a free-standing (110) film of 8 cation layers cut from polar orthorhombic (Pca21) HfO2, polar axis c, with 1 HF taken up on each face per 36 Å² cell
functional: r²SCAN+rVV10
remark: not checked against measurements
polar displacement in the middle of the film as a fraction of the bulk value, along the bulk displacement direction: 92 %
magnitude of the in-plane cation–anion polar displacement at the film center: 0.263 angstrom
out-of-plane polar displacement of cations relative to anions at the film centre (magnitude): 0.000 angstrom

Sr-doped rutile TiO₂ with 1 Sr replacing Ti and 1 O vacancy per 8 formula units, lowest-energy arrangement identified, zero stress, space group Cm (No. 8), axes of the ideal rutile cell with a ≤ b
functional: PBEsol on r²SCAN+rVV10 geometries
remark: not checked against measurements
mean Z*aa(Ti): 5.00 e
mean Born effective charge Z*bb of Ti: 5.00 e
mean Ti Born charge Z* parallel to the c axis: 5.78 e
mean Z*aa(Sr): 2.63 e
mean Born effective charge Z*bb of Sr: 2.63 e
mean Sr Born charge Z* parallel to the c axis: 2.82 e

the gas-phase dissociation CoCl(CO)2 → Co(CO)2 + Cl
functional: ωB97M-V//ωB97X-D3(BJ)
remark: not checked against measurements; the double hybrid and the other functionals disagree
bond strength (BDE, 0 K): 3.96 eV

H_i in amorphous InGaZnO₄ with a low mass density of 5.24 g/cm³, 168-atom model no. 4
functional: r²SCAN
remark: a learned potential made the glass; the activation energy is too high, to judge by measurements
long-range migration enthalpy Em from the ground-state site, q = +1: 1.28 eV